Calculated properties

Task: estimate the optB88-vdW//rev-vdW-DF2 result for SiH2F_ads on rhodium (211) (remark: the same calculation in rev-vdW-DF2 missed its lab check; a bond is so stretched that an adsorbate may be little more than its pieces; some starts fell apart, so it may be short-lived).
Answer: E_form (ref. HF(g), SiH4(g), H2(g)) -3.00 eV

Task: estimate the r2SCAN+rVV10//rev-vdW-DF2 result for Mo(CO)2 adsorbed on the Mo (321) facet (remark: the same calculation in rev-vdW-DF2 missed its lab check).
Answer: ΔEf [Mo(s), CH4(g), H2O(g), H2(g) reference] 1.25 eV

Task: estimate the r2SCAN+rVV10//rev-vdW-DF2 result for RuCp(CO) adsorbed on Ru(0001) (remark: the same calculation in rev-vdW-DF2 missed its lab check).
Answer: ΔEf [Ru(s), CH4(g), H2O(g), H2(g) reference] 6.34 eV

Q: What does RPBE//rev-vdW-DF2 give for CH2C(O)CHCHCHCH_ads on iridium (211) (remark: the same calculation in rev-vdW-DF2 missed its lab check)?
A: The E_form (ref. CH4(g), H2O(g), H2(g)) is 6.84 eV.

Task: estimate the RPBE//rev-vdW-DF2 result for CHCHCHCC on the Si-terminated (10-12) surface of NbSi2 (remark: the same calculation in rev-vdW-DF2 missed its lab check).
Answer: E_f (vs. CH4(g), H2(g)) 6.82 eV

Task: estimate the r2SCAN result for F on O's site in amorphous InGaZnO4 (cooled at 270 K/ps) (at an O site originally bonded to Ga at 1.84 Å, Zn at 1.98 Å, Zn at 2.15 Å, In at 2.20 Å, Fermi level at the conduction band minimum, against ½F2 and ½O2) (remark: a learned potential made the glass; not checked against measurements; one site in one model).
Answer: E_form, charge state +1 -0.61 eV and E_form, charge state -1 0.62 eV

Q: What does HSE06 give for an O vacancy near the interface of amorphous HfO2 on amorphous In2O3 (0.5 Å into the amorphous In2O3 from interface 2, at a site bonded to 1 Hf + 2 In, Fermi level at the VBM of amorphous In2O3, against O2 molecules) (remark: one site in one model; a nearby site is lower; a lower state of another sort isn't counted; not converged with the cell's size; a lower structure may be missing; not checked against measurements)?
A: The E_form(q = +2) is -2.07 eV.